Simulation summary

## VGe2 (vanadium digermanide) (space group I4/mmm, tetragonal)
DFT (LDA) results
mean atomic volume: 14 Å³/atom

## BGa2As2Sb (space group P3m1, trigonal)
DFT (LDA) results
theoretical direct band gap: 0.860 eV

## HfTaW4C4 (space group P2/m)
DFT (PBEsol) results
mean density of states in a window of roughly ±0.4 eV centred on E_F: 0.424 states/eV per atom
Hill shear modulus: 161.2 GPa
polycrystalline Young's modulus (Hill): 415.3 GPa
highest phonon frequency at q = 0 for the cell used in the calculation: 690.6 cm⁻¹
alloy formation enthalpy from the R-3m parent compounds HfW2C2 and TaW2C2: -2.251 meV per atom
polycrystalline Poisson's ratio ν (Hill average): 0.288

## fluorite-type cobalt disilicide
HSE03 results
lowest zone-centre optic mode frequency (negative when imaginary): 339.1 cm⁻¹

## Rh2Cu3 (space group I4/mmm, tetragonal), at 16 GPa
hybrid DFT (HSE06) results
mean density of states in a window of roughly ±0.2 eV centred on E_F: 0.493 states/eV per atom
near-E_F spin polarization: -44.19 %
largest on-site spin moment: 0.965 Bohr magnetons

## Ba2AgCu (space group R3m, rhombohedral), -1% biaxial strain in the (11-20) plane
hybrid DFT (HSE06) results
mean density of states in a window of roughly ±0.2 eV centred on E_F: 0.594 states/eV per atom
average Fermi velocity: 4.353 10⁵ m/s
strain energy per atom: 0.745 meV per atom
average of the two in-plane principal stresses (tension taken as positive): -0.296 GPa

## HfSiC2 (space group Cm), on the lattice of TiSiC2
WC results
remark: doubtful: a control may not isolate what it is meant to, or may not be quite as described
theoretical direct band gap: 0.715 eV

## MgHgSeTe (space group P3m1, trigonal)
DFT (r2SCAN) results
lowest zone-centre optic mode frequency (negative when imaginary): 19.09 cm⁻¹

## MgGa2Se2Te2 (space group C2, monoclinic)
r2SCAN+D3(BJ) results
direction-averaged hole mass m_h (harmonic mean): 0.344 mₑ

## CrB-type vanadium monoboride, -2.4% uniaxial strain along [010], other dimensions held
hybrid DFT (HSE06) results
lowest zone-centre optic mode frequency (negative when imaginary): 262.6 cm⁻¹

## Al4P3N (space group R3m)
rev-vdW-DF2 results
m_e*: 0.19 mₑ

## GaAl3As2Bi2 (space group Cm)
hybrid DFT (HSE06) results
formation energy per atom: -0.3 eV per atom